Calculated properties

When AlH2(CH3)* → AlH(CH3)* + H* on θ-CuAl2(101) (Al/Cu-terminated) is calculated with r²SCAN+rVV10//rev-vdW-DF2 (remark: the same calculation in rev-vdW-DF2 missed its lab check), the activation energy from the adsorbed reactant is 0.12 eV and the ETS − E(gas-phase reactant) is -1.72 eV. We ran harmonic transition-state theory on r²SCAN+rVV10//rev-vdW-DF2 on the reaction H2O* + Br* → HBr* + OH* on Mo/Si-terminated tetragonal MoSi2(110) (remark: the same calculation in rev-vdW-DF2 missed its lab check on barriers) and found that its log10(kf/s⁻¹) at 200 °C, per site at unit coverages is 3.3, its log10(kf/s⁻¹) at 300 °C, per site at unit coverages is 4.8, its log10(kf/s⁻¹) at 400 °C, per site at unit coverages is 5.8 and its log10 of the reverse rate constant in s⁻¹ at 300 °C, per site at unit coverages is 12.8. When initially bare Si(111), with adatoms and rest atoms (2×2), after adsorbing 3.9 Br per nm² (1.53 nm² cell) is calculated with rev-vdW-DF2//r²SCAN+rVV10 (remark: r2SCAN+rVV10 missed its lab check on level shifts), the modification-induced vacuum level shift, measured against the potential deep inside the slab is 0.43 eV. We ran r²SCAN with a full core hole on an O atom (neighbours Ga at 1.81 Å (which has 4 O), In at 2.11 Å (5 O), In at 2.16 Å (6 O)) in amorphous In-Ga-Zn oxide (In:Ga:Zn = 3:2:1) (defect-free, quenched sample 3, 1 eV broadening, energy scale calibrated to ZnO's measured peak) (remark: not checked against measurements; a learned potential made the glass) and found that its O K-edge absorption intensity at the top of peak 1 of 4 (as a cross section) is 1.01 Mb, its cross section at the 2nd of 4 maxima in the O K-edge NEXAFS is 0.91 Mb, its absolute height of the 3rd of 4 oxygen K-edge absorption peaks is 0.81 Mb and its σ_abs at the 4th of 4 O K-edge maxima is 0.34 Mb. We ran dielectric-dependent range-separated hybrid r²SCAN on isolated bromine adatom on an unsupported 2H-MoSe2 monolayer and found that its most positive thermodynamically stable charge is 1 e and its lowest accessible stable charge state q is -1 e. When the band of the symmetric C-H stretch of CH3 bonded to Al (one mode per cell) at the reacting site after the step O-H* + AlMe3 → O-AlMe2* + CH4 on hydroxylated monoclinic HfO2(-111), with 2.3 terminal OH and 2.3 bridging OH per nm² (1.3 nm² cell) is calculated with GGA-PBEsol (remark: such values missed their lab check in r2SCAN+rVV10; the product may have lower forms), the harm. freq. is 2936 cm-1. We ran LAK on r²SCAN geometries on an O atom (bonded to 4 In; 3.70 Å from the defect) at interstitial H (charge +1; as a hydroxyl; nearest metals In at 2.8 Å, In at 2.9 Å, In at 2.9 Å, In at 3.0 Å and In at 3.0 Å) in amorphous mixed oxide of indium, gallium and zinc in the atomic proportions 10:1:1 (remark: such values missed their lab check; a learned potential made the glass; includes a lasting rearrangement of the glass) and found that its C_Q (e²qQ/h) of ¹⁷O is -1.44 MHz. We ran r²SCAN+rVV10 on the band of the bend of OH bonded to two Al (the lower in wavenumber of 2 such; 2 modes per cell) at the reacting site before the step O-H* + RuCp2 → O-Ru(C5H5)* + CpH on α-Al2O3(0001) (hydroxylated, bridging OH: 15.3 nm⁻²) (1.4 nm² supercell) (remark: not checked against measurements; less sure, as it couples to atoms that were held) and found that its infrared intensity per cell for polarization perpendicular to the surface is 2.6 km/mol. We ran HSE on osmium on the tin site (OsSn) in rutile SnO2 (global-minimum configuration found for each charge state) (remark: the supercell may bias an open shell's anisotropy; not checked against measurements) and found that its formation energy shift per percent of tensile biaxial (001) strain, q = +1, at EF = EV is 74 meV/% and its ∂E_form/∂ε for [100] uniaxial loading with free lateral relaxation, tensile strain positive, charge +1, Fermi energy at the VBM is 16 meV/%. When Ru24W36C40 in the amorphous state (melt-quench model, fixed atomic positions) is calculated with r²SCAN + Kubo-Greenwood on PBEsol geometries (remark: this method missed its lab check on glasses; some light atoms bonded to each other; not fully relaxed; a learned potential made the glass), the zero-temperature resistivity is 178 uOhm cm. When the bond-breaking step MoO2Cl2* → MoO2Cl* + Cl* on boron-precovered molybdenum (321), 16.2 B nm⁻² (1.11 nm² surface supercell) is calculated with harmonic transition-state theory on RPBE//rev-vdW-DF2 (remark: it may split as it lands; the barrier may be far too high, as the path may not begin at the reactant's lowest pose; the search may have missed a lower arrangement of the layer; may be too fast, as any rise to the separated fragments isn't counted), the log10 k_fwd (s⁻¹) at 200 °C is 5.2, the log10 k_fwd (s⁻¹) at 300 °C is 6.5 and the log10 k_fwd (s⁻¹) at 400 °C is 7.5. When the reaction cyclo[CH(SiI3)CHCHCHCH]* → (Cp)* + SiI3* on Si-terminated HfSi(210) (axes b < c < a) is calculated with optB88-vdW//rev-vdW-DF2 (remark: not checked against measurements; an adsorbate has partly split), the surface reaction energy ΔE, each adsorbate in its own cell is -1.54 eV. We ran ωB97M-V/SMD//B3LYP-D4 on the aqueous cleavage of the Si-O bond of SiF3-OZr(OH)3 (a cluster model of a silicate of Zr) by F⁻ (3 further explicit waters, etchant at 1 mol/L, an alternative to the lowest path found, associative path) (remark: this method missed its lab check; the metal has fewer neighbors than in many solids, so may react far more easily than its film; the metal may hold too few waters; forms with a further bridge, which can be much lower, were left out) and found that its largest free energy barrier at 25 °C measured from the reactants or any preceding minimum is 51.1 kJ mol⁻¹. When the etch step (*Ge)(*Si)(*SiF)GeF + H(g) → (*Ge)(*SiF)GeHF + *Si• (H• breaking the Ge-Si back bond, from the Ge side) on Si0.5Ge0.5(100)-(2×1), with one F on each dimer atom (at a site with one Ge that starts bonded to F at 1.75, Si at 2.40, Si at 2.47 and Ge at 2.44 Å, whose 2.40 Å bond breaks, 1.22 nm² cell) is calculated with rev-vdW-DF2//r²SCAN+rVV10 (remark: not checked against measurements; one random arrangement of the alloy), the product energy relative to the separated reactants is -1.15 eV and the reaction energy at the most favourable site found (product relative to separated reactants) is -1.32 eV. We ran RPBE//r²SCAN+rVV10 on the reaction AlH2* + F* + H2(g) → AlH3* + HF(g) at a top Al atom (originally bonded to 6 F) on α-AlF3(01-12) at its sixfold site (1.92 nm² cell) (remark: not checked against measurements) and found that its reaction energy ΔE for taking up the ligand is 1.83 eV. When an O atom (bonded to 3 In and 1 Zn; 3.14 Å from the defect) at an O vacancy (charge +2; the missing O was bonded to 2 In and 2 Ga; nearest metals Ga at 2.4 Å, In at 2.5 Å, Ga at 2.6 Å, In at 2.9 Å and In at 3.6 Å) in amorphous mixed oxide of indium, gallium and zinc in the atomic proportions 2:3:1 is calculated with r²SCAN (remark: not checked against measurements; a learned potential made the glass; without the cell's charged background, about 0.2 eV higher per unit of positive charge; with the core hole its sign may differ), the initial-state contribution to the O 1s binding energy shift from the average over O atoms in the defect-free film is 0.07 eV and the initial-state oxygen 1s core-electron binding energy minus that of the same atom without the defect is 0.26 eV. When interstitial H near the Al2SiO5/GaN(0001) interface (3.9 Å into the GaN from interface 1, the Ga face, (0001), of GaN against Al2SiO5, bonded to 1 N at charge +1, bonded to 3 Ga at charge -1, Fermi level at the VBM of GaN, against H2 molecules) is calculated with HSE (remark: one site in one model; its depth differs with its charge; not checked against measurements), the formation energy of the -1 charge state is 4.92 eV. When tin on the molybdenum site (SnMo) in 2H-MoTe2 [#194] is calculated with G0W0 from r²SCAN + r²SCAN+rVV10 relaxation energies (remark: a charge may not be stable; not converged with the cell's size; not checked against measurements), the charge-state transition level (-/2-) referenced to the VBM is 0.82 eV. We ran optB88-vdW//rev-vdW-DF2 on the reaction SiCl* + H* → HCl* + Si* on Ni/Si-terminated NiSi(010) (axes b < a < c) (remark: the same calculation in rev-vdW-DF2 missed its lab check; only an estimate, as no saddle converged; the top lies below the separated reactants or products) and found that its transition-state energy relative to the separately adsorbed reactants is 1.55 eV. When the reaction Ir(MeCp)(chd)* → Ir(MeCp)* + chd* on Ir(111) precovered with 5.6 NH per nm² (1.61 nm² cell, chd: 1,3-cyclohexadiene) is calculated with RPBE//rev-vdW-DF2 (remark: the layer has a lower arrangement that the search missed; the search may have missed a lower arrangement of the layer; a lower path, on which other bonds change too, may exist; DFT didn't follow the whole path; the reactant is unbound in this method, so this means little), the activation energy from the adsorbed reactant is 2.35 eV. We ran PBE0-D3(BJ)//ωB97X-D3(BJ) on the gas-phase silylation RuOF4 + Si2Cl6 → RuO(SiCl3)F3 + SiCl3F (remark: not checked against measurements; a species has a lower, rearranged form) and found that its enthalpy of reaction at 298 K is -216.7 kJ mol⁻¹. When the fluorine-carbon pair (FO–CO) in quartz (SiO2) [#154] (spin magnetic moments of 1 and 0 μB in charge states +2 and +1, respectively, metastable in charge state +1) is calculated with HSE (remark: one charge is never the lowest (negative U); the pair isn't bound at some charges; one vibration describes it poorly; such values missed their lab check), the S (q = +2, from the q = +1 geometry) is 45, the effective phonon energy ħΩ in charge state +2, along the +2/+1 configuration coordinate is 47 meV, the S (q = +1, from the q = +2 geometry) is 55, the effective phonon energy ħΩ in charge state +1, along the +2/+1 configuration coordinate is 37 meV and the emission linewidth at 0 K for electron capture by the +2 charge state is 0.57 eV. We ran RPBE on boundary diffusion of Pd in hcp Ru along the (10-11)[1-210] symmetric tilt boundary (remark: the same calculation in r2SCAN missed its lab check) and found that its Em of the Pd–vacancy complex on Ru sites, ∥ [1-210] is 1.89 eV and its Em of the Pd–vacancy complex on Ru sites, ∥ [10-1-2] is 2.47 eV. When the AbBcBbA BcCaCcB to AbBcBbA CaAbAaC sliding transition of a parallel WGe2N4 bilayer (sites labeled bottom to top, uppercase for anions and lowercase for cations) is calculated with rev-vdW-DF2 (remark: not checked against measurements), the lattice parameter fixed to that of the isolated monolayer is 3.012 Å, the change in electrostatic potential difference across the slab (vacuum above minus vacuum below) is -218.3 mV, the switchable 2D polarization (half the absolute change in out-of-plane dipole moment per unit area) is 0.966 pC/m, the peak interlayer shear stress τ_max is 523 MPa, the monolayer (1L) 2D stiffness C11 is 461.5 N/m and the monolayer (1L) 2D stiffness C12 is 140.7 N/m.